La-Rh-Zn compound LaRh2Zn2 in I4/mmm | r2SCAN | shear modulus μ 26.0 GPa | modulus of elasticity in tension 72.2 GPa | Poisson's coefficient ν 0.39 | mass density 8.57 g cm⁻³ | B 110 GPa | A^U 0.95
titanium tin nitride (Ti4Sn2N) in I4/mmm | r2SCAN | shear modulus μ 39.9 GPa | modulus of elasticity in tension 108 GPa | Poisson's coefficient ν 0.35 | mass density 6.19 g cm⁻³ | B 124 GPa | A^U 1.9
Fe-Pd compound Fe5Pd in Cmmm | r2SCAN | shear modulus μ 57.7 GPa | modulus of elasticity in tension 156 GPa | Poisson's coefficient ν 0.35 | mass density 8.52 g cm⁻³ | B 176 GPa | A^U 2.0
potassium iron selenide (K3FeSe3) in P21/c | r²SCAN+rVV10 | shear modulus μ 9.1 GPa | modulus of elasticity in tension 23.9 GPa | Poisson's coefficient ν 0.30 | mass density 3.26 g cm⁻³ | B 19.8 GPa | A^U 0.50
La-Mg-Al compound LaMg11Al in C2/m | r2SCAN | shear modulus μ 33.7 GPa | modulus of elasticity in tension 80.1 GPa | Poisson's coefficient ν 0.19 | mass density 2.36 g cm⁻³ | B 42.9 GPa | A^U 0.15
Ti2Co2Ir2GaAl in P-4m2 | r2SCAN | shear modulus μ 98.3 GPa | modulus of elasticity in tension 255 GPa | Poisson's coefficient ν 0.30 | mass density 10.7 g cm⁻³ | B 210 GPa | A^U 0.64
V-Fe-Ni-Ir compound VFeNiIr in Pmmm | r2SCAN | shear modulus μ 123 GPa | modulus of elasticity in tension 312 GPa | Poisson's coefficient ν 0.26 | mass density 12 g cm⁻³ | B 220 GPa | A^U 0.85
Sc5PtZn4 in P4/mmm | r2SCAN | shear modulus μ 50.6 GPa | modulus of elasticity in tension 128 GPa | Poisson's coefficient ν 0.27 | mass density 6.18 g cm⁻³ | B 91.7 GPa | A^U 1.0
Ni-Pd-Pt compound NiPd2Pt2 in I4/mmm | r2SCAN | shear modulus μ 82.9 GPa | modulus of elasticity in tension 221 GPa | Poisson's coefficient ν 0.33 | mass density 15.4 g cm⁻³ | B 219 GPa | A^U 0.52
Ti5VC3 in Cmmm | r2SCAN | shear modulus μ 119 GPa | modulus of elasticity in tension 298 GPa | Poisson's coefficient ν 0.25 | mass density 4.72 g cm⁻³ | B 199 GPa | A^U 0.23
calcium zinc nitride (Ca6Zn2N) in Fm-3m | r2SCAN | shear modulus μ 17.1 GPa | modulus of elasticity in tension 43.6 GPa | Poisson's coefficient ν 0.27 | mass density 2.61 g cm⁻³ | B 32.1 GPa | A^U 1.9
barium copper tantalum oxide (Ba2CuTaO6) in Fm-3m | r2SCAN | shear modulus μ 87.6 GPa | modulus of elasticity in tension 220 GPa | Poisson's coefficient ν 0.26 | mass density 7.79 g cm⁻³ | B 152 GPa | A^U 0.23
hafnium gallium nitride (Hf3GaN) in Cmcm | r2SCAN | shear modulus μ 105 GPa | modulus of elasticity in tension 261 GPa | Poisson's coefficient ν 0.24 | mass density 12.6 g cm⁻³ | B 169 GPa | A^U 0.39
Sc-Ni-Cu compound Sc3Ni2Cu in P4/mmm | r2SCAN | shear modulus μ 44.4 GPa | modulus of elasticity in tension 117 GPa | Poisson's coefficient ν 0.32 | mass density 5.45 g cm⁻³ | B 109 GPa | A^U 0.08
Ba2Zn2GeSi in P-6m2 | r2SCAN | shear modulus μ 33.9 GPa | modulus of elasticity in tension 82.0 GPa | Poisson's coefficient ν 0.21 | mass density 5.14 g cm⁻³ | B 46.8 GPa | A^U 0.11
lanthanum gold oxide (La3AuO6) in P2/m | r2SCAN | shear modulus μ 44.7 GPa | modulus of elasticity in tension 120 GPa | Poisson's coefficient ν 0.34 | mass density 7.59 g cm⁻³ | B 115 GPa | A^U 2.5